Calculated properties

Within vdW-DF2, CuGe2P3 (#44) (on the lattice of CuSi2P3) is found to have a density of states within about 0.2 eV of the Fermi level of 0.073 states/eV per atom.

Within HSE12, NbIr3 (Pm-3m) (at 2 GPa) is found to have a density of states within about 0.2 eV of the Fermi level of 0.207 states/eV per atom and a mean Fermi velocity of 8.932 10⁵ m/s.

AuMoZr2 (#123) (+1.5% shear strain between [100] and [001]) was studied in HSE06 hybrid DFT, where its density of states within about 0.2 eV of the Fermi level equals 0.607 states/eV per atom, its mean Fermi velocity equals 4.689 10⁵ m/s, its energy relative to the unstrained cell equals 0.073 meV/atom and its shear stress equals 0.298 GPa.

Within PBEsol+SOC, anti-ThCr2Si2-type BiGd2O2 (+1% uniaxial strain along [001], other dimensions held) is found to have a density of states within about 0.2 eV of the Fermi level of 0.155 states/eV per atom, a largest spin moment on one atom of 6.724 μB and a largest orbital moment on one atom, in size of 0.034 μB.

CuPRu (#216) (on the lattice of RuPdP) was studied in BLYP, where its density of states within about 0.2 eV of the Fermi level equals 0.606 states/eV per atom and its mean Fermi velocity equals 5.427 10⁵ m/s.

BiCdCs (#129) was studied in r2SCAN meta-GGA, where its density of states within about 0.2 eV of the Fermi level equals 0.098 states/eV per atom.

Within r2SCAN meta-GGA, Pd4ZnGaP (P4/mmm) (remark: doubtful) is found to have a density of states within about 0.2 eV of the Fermi level of 0.545 states/eV per atom.

AlIr3Pb2 (#123) was studied in r2SCAN+SOC, where its density of states within about 0.2 eV of the Fermi level equals 0.388 states/eV per atom.

Within r2SCAN meta-GGA, W2IrCo (I4/mmm) is found to have a density of states within about 0.2 eV of the Fermi level of 0.449 states/eV per atom, a mean Fermi velocity of 6.828 10⁵ m/s, a Drude plasma energy (mean over directions) of 6.715 eV, a Drude plasma energy (in the basal plane) of 6.990 eV, a Drude plasma energy (along c) of 6.128 eV and a resistivity times mean free path, ρλ (mean over directions) of 8.267 10⁻¹⁶ Ω m².

NbCo4Al (F-43m) (-0.75% uniaxial strain along [001]) was studied in HSE06 hybrid DFT, where its density of states within about 0.2 eV of the Fermi level equals 0.551 states/eV per atom, its energy relative to the unstrained cell equals 0.437 meV/atom and its uniaxial stress, positive in tension equals -1.651 GPa.

ZrTaC (R3m) (on the lattice of TiTaC) was studied in HSE06 hybrid DFT, where its density of states within about 0.2 eV of the Fermi level equals 0.479 states/eV per atom and its mean Fermi velocity equals 5.288 10⁵ m/s.

Within HISS+SOC, Nb2Pt (#140) (-1.6% biaxial strain in the (001) plane) is found to have a density of states within about 0.2 eV of the Fermi level of 0.566 states/eV per atom, an energy relative to the unstrained cell of 14.88 meV/atom and a mean in-plane stress, positive in tension of -8.711 GPa.

SrZn5 (P6/mmm) was studied in DFT (PBEsol), where its density of states within about 0.2 eV of the Fermi level equals 0.375 states/eV per atom.

Within TPSS, AgMnO2 (#12) (+1% biaxial strain in the (100) plane) (remark: not the ground state) is found to have a density of states within about 0.2 eV of the Fermi level of 0.068 states/eV per atom, a spin polarisation near the Fermi level of 76.38 % and a largest spin moment on one atom of 3.612 μB.

Re2SSeTe2 (#156) was studied in r2SCAN meta-GGA, where its density of states within about 0.2 eV of the Fermi level equals 0.561 states/eV per atom and its largest spin moment on one atom equals 0.822 μB.

Within DFT (PBEsol), COSc4 (#10) (remark: doubtful: the cells may differ in a second way, such as a distortion that only some of them made, so their differences needn't come from the stated change) is found to have a density of states within about 0.2 eV of the Fermi level of 0.962 states/eV per atom, a Drude plasma energy (mean over directions) of 2.948 eV and a resistivity times mean free path, ρλ (mean over directions) of 14.33 10⁻¹⁶ Ω m².

Within rev-vdW-DF2, Cd3Sb2 (#164) is found to have a density of states within about 0.2 eV of the Fermi level of 0.351 states/eV per atom.

Au2Ni2SbSn (#107) was studied in DFT (PBEsol), where its density of states within about 0.2 eV of the Fermi level equals 0.654 states/eV per atom, its shear modulus (Hill average) equals 30.20 GPa, its Young's modulus (Hill average) equals 83.76 GPa, its elastic constant C11 equals 162.2 GPa, its elastic constant C12 equals 79.66 GPa and its elastic constant C13 equals 111.2 GPa.

Within r2SCAN+SOC, Mn2FeRu (Pmm2) (at 4 GPa) is found to have a density of states within about 0.2 eV of the Fermi level of 1.092 states/eV per atom.

Ca2PtB (R3m) was studied in HISS+SOC, where its density of states within about 0.2 eV of the Fermi level equals 0.581 states/eV per atom.

Within HSEsol, B2 AlPd (#221) (+2.25% shear strain between [110] and [001]) is found to have a density of states within about 0.2 eV of the Fermi level of 0.254 states/eV per atom, a mean Fermi velocity of 12.74 10⁵ m/s, an energy relative to the unstrained cell of 1.864 meV/atom and a shear stress of 1.774 GPa.

Pt2Se4Te2Ti (#164) (+1% uniaxial strain along [11-20]) was studied in r2SCAN+rVV10, where its density of states within about 0.2 eV of the Fermi level equals 0.299 states/eV per atom, its spin polarisation near the Fermi level equals 65.83 % and its largest spin moment on one atom equals 0.311 μB.

Mo2Nb (#65) was studied in DFT-LDA, where its density of states within about 0.2 eV of the Fermi level equals 0.537 states/eV per atom.

tin diselenide (SnSe2) (#139) was studied in rVV10 (remark: doubtful), where its density of states within about 0.2 eV of the Fermi level equals 0.668 states/eV per atom.